With rev-vdW-DF2, we obtain for the band of the Ge-Cl stretch of Cl bonded to Ge (one mode per cell) at the reacting site before the step Cl* + H* → HCl(g) (with one atom from each of two neighbouring top atoms that aren't dimerised (GeH-Cl and GeH-H); each site atom also has an outer H) on (2×1) Si(001) with H termination everywhere else (2.4 nm² cell) a ⟨d⟩ of the stretching bonds of 2.206 Å.

Calculations on the band of the antisymmetric C-H stretch of CH3 bonded to O (4 modes per cell) at the reacting site after the step O-H* + Si(nPr)(OMe)3 → O-Si(nPr)(OMe)2* + MeOH on alpha-cristobalite SiO2 (101) surface carrying 4.9 × 10¹⁴ single silanols/cm² (1.6 nm² cell) with r2SCAN+rVV10 (remark: the product may have lower forms) yield a ⟨d⟩ of the stretching bonds of 1.091 Å and a Cartesian IFC between the bonded atoms in the bond direction of 30.4 eV/Å².